| crystal | space group | method | result |
|---|---|---|---|
| high-temperature hexagonal barium aluminum oxide | - | r2SCAN meta-GGA | main component V_zz of the EFG tensor at Ba -12.9 ×10²¹ V/m²; quadrupole asymmetry parameter for barium 0.00; absolute value of eQV_zz/h at the barium nucleus 73.6 MHz; highest Ba NQR frequency 36.8 MHz; main component V_zz of the EFG tensor at Al 0.69 ×10²¹ V/m²; quadrupole asymmetry parameter for aluminum 0.00 |
| Tl2PaSb2S6 | C2/m | HSE06 hybrid DFT | computed lowest direct bandgap 1.70 eV |
| cubic VGaSr2O6 | Fm-3m | r2SCAN meta-GGA | mean atomic volume 11.4 Å³ per atom |
| cubic RuFe4Ta | F-43m | r2SCAN meta-GGA | DOS at E_F with SOC 0.78 per eV per atom; cohesive energy including spin-orbit coupling 5.40 eV atom⁻¹ |
| cubic LuNaCs2F6 | Fm-3m | r2SCAN meta-GGA | CBM effective mass 0.46 m₀ |
| tetragonal CuRh5Y2Si2 | P4/mbm | r2SCAN meta-GGA | imaginary part of the dielectric constant due to interband transitions at 0.5 eV 48; imaginary part of the dielectric constant due to interband transitions at 0.75 eV 35; imaginary part of the dielectric constant due to interband transitions at 1 eV 29; imaginary part of the dielectric constant due to interband transitions at 1.25 eV 30; imaginary part of the dielectric constant due to interband transitions at 1.5 eV 33; imaginary part of the dielectric constant due to interband transitions at 2 eV 24 |
| V4Al2CN | P-3m1 | r2SCAN meta-GGA | absorptive part ε_2 of the interband dielectric function averaged from 800 to 2500 nm 27 |
| tetragonal SnBa3O5 | I4/mcm | GW (G0W0 from r2SCAN) | computed lowest direct bandgap 3.49 eV; spectral weight of the quasiparticle peak at the VBM 0.75; QP renormalization factor Z_CBM 0.82; computed band gap with SOC 3.47 eV; computed spin-orbit-corrected direct band-gap energy 3.47 eV |
| monoclinic CrAlSe3 | P2_1/m | r2SCAN+rVV10 | main component V_zz of the EFG tensor at Al 2.16 ×10²¹ V/m²; quadrupole asymmetry parameter for aluminum 0.72; absolute value of eQV_zz/h at the aluminum nucleus 7.65 MHz; highest Al NQR frequency 2.12 MHz; main component V_zz of the EFG tensor at Cr 2.58 ×10²¹ V/m²; quadrupole asymmetry parameter for chromium 0.31 |
| orthorhombic BeBr2·H2O | Cmc2_1 | r2SCAN+rVV10 | electron effective mass m_n* (density of states) 0.40 m₀; electron effective density of states (Nc) at 300 K 6.4e+18 cm⁻³; gap to the next-higher conduction band 0.69 eV; hole effective mass 1.5 m₀; hole DOS effective mass 1.5 m₀; effective DOS N_v (T = 300 K) 4.7e+19 cm⁻³ |
| monoclinic In2Zn3Ba2 | C2/m | r2SCAN meta-GGA | average Bader charge of Ba 1.22 e; average Bader charge of Zn -0.40 e; average Bader charge of In -0.62 e |
| triclinic CdGaF5·7H2O | P-1 | r2SCAN+rVV10 shifted to the HSE06 gap | direct absorption edge (α = 1 μm⁻¹) 6.90 eV; computed E_onset − E_g 0.26 eV; direct absorption edge (α = 10 μm⁻¹) 8.57 eV; α_direct at λ = 589 nm 0.00 per μm; ideal solar cell efficiency η (thickness L = 0.5 μm, direct absorption) 0.0 % |